rev-vdW-DF2//r2SCAN+rVV10 predicts that an inhibitor layer of 1,3-dimethylimidazol-2-ylidene (bound by IMe → C5H7N2* + ½ H2) on bare W(110) (1.48 nm² cell) (remark: r2SCAN+rVV10 missed its lab check on layers' densities and losses) has a mean reaction energy of the molecules added between 0 and 0.7 per nm² of -3.02 eV, a mean reaction energy of the molecules added between 0.7 and 1.3 per nm² of -3.05 eV, a mean reaction energy of the molecules added between 1.3 and 2 per nm² of -2.15 eV and a mean reaction energy of the molecules added between 2 and 2.7 per nm² of -1.41 eV. optB88-vdW on rev-vdW-DF2 geometries gives an ordered monolayer of the alkyne C14H26 (Si-H* + R-C≡CH → Si-CH=CHR*, R = dodecyl) on H/Si(111) (1 ML, on-top sites) (remark: not checked against measurements; a small difference, which magnifies errors) a grafting energy per additional molecule between grafting densities of 3.13 and 3.91 nm⁻² (negative = favourable) of -3.9 eV and a grafting energy per additional molecule between grafting densities of 3.91 and 5.21 nm⁻² (negative = favourable) of -1.2 eV. r2SCAN+rVV10 gives an inhibitor layer of HCOOH (bound by HCOOH → CHO2* + ½ H2) on clean Cu(111) surface (lateral cell area: 1.48 nm²) (remark: this method missed its lab check on layers' densities and losses) a mean reaction energy of the molecules added between 0 and 0.7 per nm² of -0.81 eV, a mean reaction energy of the molecules added between 0.7 and 1.3 per nm² of -0.86 eV, a mean reaction energy of the molecules added between 1.3 and 2 per nm² of -0.94 eV, a mean reaction energy of the molecules added between 2 and 2.7 per nm² of -0.87 eV, a mean reaction energy of the molecules added between 2.7 and 4 per nm² of -0.86 eV and a mean reaction energy of the molecules added between 4 and 4.7 per nm² of -0.82 eV. ωB97M-V//r2SCAN+rVV10 predicts that an inhibitor layer of CF3COOH (bound by CF3COOH + NH2* → C2O2F3* + NH3) on amorphous Si3N4 with 4.3 NH2 and 4.3 NH per nm² (1.16 nm² cell) (remark: r2SCAN+rVV10 missed its lab check on layers' densities and losses; one patch of a glass that a learned potential made; the slab has a lower form) has a mean reaction energy of the molecules added between 0 and 0.9 per nm² of -0.99 eV, a mean reaction energy of the molecules added between 0.9 and 1.7 per nm² of -0.72 eV, a mean reaction energy of the molecules added between 1.7 and 2.6 per nm² of -0.63 eV, a mean reaction energy of the molecules added between 2.6 and 3.4 per nm² of -0.37 eV and a mean reaction energy of the molecules added between 3.4 and 4.3 per nm² of -0.27 eV. r2SCAN+rVV10 on rev-vdW-DF2 geometries predicts that an ordered monolayer of the carboxylic acid C11H5F17O2 (R-COOH → RCOO* + H*, R = 1H,1H,2H,2H-perfluorodecyl, H* on a surface anion) on Al2O3(0001) (α phase, clean surface) (remark: not checked against measurements; a small difference, which magnifies errors; at one density or more, includes a rearrangement of the surface) has a grafting energy per additional molecule between grafting densities of 2.56 and 3.41 nm⁻² (negative = favourable) of -3.6 eV. BEEF-vdW on rev-vdW-DF2 geometries predicts that an ordered monolayer of the amine C6H7N (R-NH2 → RNH2*, R = phenyl) on bare Ru(0001) surface (remark: not checked against measurements; a small difference, which magnifies errors) has a grafting energy per additional molecule between grafting densities of 3.17 and 3.97 nm⁻² (negative = favourable) of 0.0 eV. r2SCAN+rVV10 predicts that an inhibitor layer of acetic acid (bound by AcOH → C2H3O2* + ½ H2) on clean TiN(100) (lateral cell area: 1.78 nm²) (remark: this method missed its lab check on layers' densities and losses) has a mean reaction energy of the molecules added between 0 and 0.6 per nm² of -2.52 eV, a mean reaction energy of the molecules added between 0.6 and 1.1 per nm² of -2.57 eV, a mean reaction energy of the molecules added between 1.1 and 1.7 per nm² of -2.55 eV, a mean reaction energy of the molecules added between 1.7 and 2.2 per nm² of -2.58 eV, a mean reaction energy of the molecules added between 2.2 and 3.4 per nm² of -2.57 eV and a mean reaction energy of the molecules added between 3.4 and 3.9 per nm² of -2.56 eV. rev-vdW-DF2 predicts that an ordered monolayer of C6H6O (R-OH → RO* + H*, R = phenyl, H* on a surface anion) on bare Cu2O(111) (remark: not checked against measurements; a non-stoichiometric surface may be more stable; a small difference, which magnifies errors; at one density or more, not every molecule is bonded to the surface; at one density or more, protons moved, so the layer isn't quite the equation's product; at one density or more, includes a rearrangement of the surface) has a grafting energy per additional molecule between grafting densities of 3.23 and 4.84 nm⁻² (negative = favourable) of -0.9 eV. BEEF-vdW on rev-vdW-DF2 geometries gives an ordered monolayer of the alcohol C18H38O (R-OH → RO* + H*, R = octadecyl, H* on a surface anion) on bare monoclinic WO3(001) substrate (remark: not checked against measurements; a small difference, which magnifies errors; at one density or more, protons moved, so the layer isn't quite the equation's product) a grafting energy per additional molecule between grafting densities of 1.84 and 3.69 nm⁻² (negative = favourable) of -2.1 eV. rev-vdW-DF2//r2SCAN+rVV10 predicts that an inhibitor layer of butanethiol (bound by BuSH → C4H9S* + H*) on clean a-HfO2 surface (lateral cell area: 1.19 nm²) (remark: r2SCAN+rVV10 missed its lab check on layers' densities and losses; one more molecule would fit; one patch of a glass that a learned potential made) has a mean reaction energy of the molecules added between 0 and 0.8 per nm² of -1.95 eV and a mean reaction energy of the molecules added between 0.8 and 1.7 per nm² of -1.49 eV. r2SCAN+rVV10 on rev-vdW-DF2 geometries predicts that an ordered monolayer of the phosphonic acid C7H9O3P (R-PO(OH)2 → RPO3H* + H*, R = benzyl, H* on a surface anion) on bare wurtzite ZnO(10-10) (remark: not checked against measurements; a small difference, which magnifies errors; at one density or more, protons moved, so the layer isn't quite the equation's product) has a grafting energy per additional molecule between grafting densities of 2.39 and 2.98 nm⁻² (negative = favourable) of -2.8 eV and a grafting energy per additional molecule between grafting densities of 2.98 and 3.98 nm⁻² (negative = favourable) of -2.3 eV. BEEF-vdW on rev-vdW-DF2 geometries gives an ordered monolayer of the carboxylic acid C19H38O2 (R-COOH → RCOO* + H*, R = octadecyl, H* on a surface anion) on bare monoclinic ZrO2(-111) substrate (remark: not checked against measurements; a small difference, which magnifies errors) a grafting energy per additional molecule between grafting densities of 2.25 and 4.51 nm⁻² (negative = favourable) of -1.9 eV. rev-vdW-DF2//r2SCAN+rVV10 gives an inhibitor layer of ethanol (bound by EtOH → C2H5O* + ½ H2) on bare Mo(110) (1.54 nm² cell) (remark: r2SCAN+rVV10 missed its lab check on layers' densities and losses) a mean reaction energy of the molecules added between 0 and 0.7 per nm² of -1.87 eV, a mean reaction energy of the molecules added between 0.7 and 1.3 per nm² of -1.76 eV, a mean reaction energy of the molecules added between 1.3 and 2.6 per nm² of -1.82 eV, a mean reaction energy of the molecules added between 2.6 and 3.3 per nm² of -1.72 eV, a mean reaction energy of the molecules added between 3.3 and 4.6 per nm² of -1.59 eV and a mean reaction energy of the molecules added between 4.6 and 5.2 per nm² of -1.07 eV. ωB97M-V//r2SCAN+rVV10 predicts that an inhibitor layer of trichloro(propyl)silane (bound by Si(nPr)Cl3 + H* → SiC3H7Cl2* + HCl) on methylated amorphous SiO2 (a model of SiOCH), with 2.8 Si-CH3 and 1.4 OH per nm² (1.45 nm² cell) (remark: r2SCAN+rVV10 missed its lab check on layers' densities and losses; another form might fill its gaps; one patch of a glass that a learned potential made; the slab may have a lower form; this layer may not form) has a mean reaction energy of the molecules added between 0 and 0.7 per nm² of -0.78 eV and a mean reaction energy of the molecules added between 0.7 and 1.4 per nm² of 0.54 eV. rev-vdW-DF2//r2SCAN+rVV10 gives an inhibitor layer of butanethiol (bound by BuSH + NH2* → C4H9S* + NH3) on a-Si2N2O (NH2: 1.7 nm⁻², OH: 3.4 nm⁻², NH: 3.4 nm⁻²) (lateral cell area: 1.18 nm²) (remark: r2SCAN+rVV10 missed its lab check on layers' densities and losses; one patch of a glass that a learned potential made; the slab has a lower form; this layer may not form) a mean reaction energy of the molecules added between 0 and 0.8 per nm² of -0.35 eV.